First-principles data

[transition-state theory on optB88-vdW//r2SCAN+rVV10] Ru (0001), bare, reaction CHO2* → CHO* + O* at a full inhibitor layer of HCOOH (bound by HCOOH → CHO2* + ½ H2; 7.6 per nm²), 1.57 nm² supercell (remark: r2SCAN+rVV10 missed its lab check on layers' densities and losses; a higher saddle may lie on the way; with estimated vibrations): log10(k_f/s⁻¹) at 250 °C = -5.0
[r2SCAN+rVV10] otherwise H-covered Si(110), reaction Si3H8(g) → SiH(SiH3)2* + H* (dissociative adsorption) at two top atoms that surface each other across a trough (bare Si and bare Si), 1.25 nm² cell (remark: the saddle may be that of another motion): difference in zero-point energy between the transition state and the adsorbed state = -0.03 eV, ZPE correction to the transition state energy, referenced to the separated reactants = -0.04 eV
[RPBE//rev-vdW-DF2] VCl4 (P21/c) (remark: open d shells are described poorly without a U; only collinear orders in a small cell were searched): total magnetic moment per formula unit = 1 μ_B, largest local moment = 0.96 μ_B
[rev-vdW-DF2] single Br_Si defect 1.5 Å beneath the Si-terminated IrSi(011) surface, lattice constants ordered b < a < c (remark: this method missed its lab check on pure metals; metastable, as the impurity lies over 1 eV lower away from the site): incorporation energy of Br in place of Si (Br supplied by gaseous HBr minus ½ H₂, displaced atom going to crystalline Si) = 3.75 eV
[scalar-relativistic r2SCAN] an isolated pair of neutral Zr and Au atoms, lowest electronic state found: E_HOMO at R = 0.8 Å = -3.57 eV, E_HOMO at R = 0.9 Å = -3.59 eV, E_HOMO at R = 1 Å = -3.57 eV, E_HOMO at R = 1.1 Å = -3.60 eV, E_HOMO at R = 1.2 Å = -3.65 eV, E_HOMO at R = 1.3 Å = -3.66 eV
[DFT-PBEsol] Zn and Ti co-doped wurtzite AlN (16.7% and 16.7% of cation sites, respectively), zero pressure, one Al₃₂Zn₈Ti₈N₄₈ SQS: longitudinal wave velocity along the c axis at constant electric displacement = 8.80 km s⁻¹
[B3LYP-D4/C-PCM with no outer waters] [Ta(C₄H₂O₄)(OH)₃(H₂O)](aq), octahedral, singlet, ligand bound by 2 carboxyl O; ligand, in any protonation state: maleate: highest harmonic vibrational frequency = 3820 cm^-1
[r2SCAN-D4//ωB97X-D3(BJ)] the gas-phase dissociative electron attachment e⁻ + CF3SF5 → SF5CF2 + F⁻, parent molecule: trifluoromethylsulfur pentafluoride (remark: not checked against measurements): reaction threshold energy from thermochemistry at 0 K = 1.82 eV
[PBEsol on HSE06 geometries] 4H-SiC (P63mc), interstitial B, 4H polytype, charge +2, spin 1/2, about C3v symmetry: sum of B atomic spin populations = 0.37 electrons, sum of C atomic spin populations = 0.35 electrons, sum of Si atomic spin populations = 0.28 electrons
[HSE06 (relaxed in HSE06) + transition-state theory with r2SCAN prefactors] V_O–H complex with a single H in a-InGaZnO₄ (quenched at 270 K/ps), averaged across sites (remark: a learned potential made the glass; not checked against measurements; in r2SCAN it would probably ionise first at some sites): log₁₀ Γ (Γ in s⁻¹), minimum-barrier H hop between metal sites, charge +1, T = 100 °C = -5.9, log₁₀ Γ (Γ in s⁻¹), minimum-barrier H hop between metal sites, charge +1, T = 250 °C = -0.3, log₁₀ Γ (Γ in s⁻¹), minimum-barrier H hop between metal sites, charge +1, T = 400 °C = 2.8
[DFT-r2SCAN] tetragonal polymorph of Hf₀.₅Zr₀.₅O₂ (P42/nmc) with 9.38% of its cation sites taken by Y and 9.38% by P, zero pressure, one Hf₁₃Zr₁₃Y₃P₃O₆₄ SQS (remark: not checked against measurements; the tetragonal cell is distorted, and is tetragonal only on average): mean high-frequency relative permittivity = 4.58
[ωB97M-V/C-PCM//B3LYP-D4] the aqueous cleavage of the In-N bond of InCl2(H2O)-NH2 (a cluster model of InN) by HCl, 3 further explicit waters, etchant at 1 mol/L, its parts already together, a path on which the metal first binds the new group (remark: this method missed its lab check; the metal has fewer neighbors than in many solids, so may react far more easily than its film; the metal may hold too few waters; ωB97M-V's barriers on metals are below measured ones): ΔG‡(25 °C, largest rise from reactants or any earlier minimum) = 52.0 kJ/mol, per-bond log10 TST rate (rate in s⁻¹) for 1 M preassociated etchant at T = 25 °C = 3.7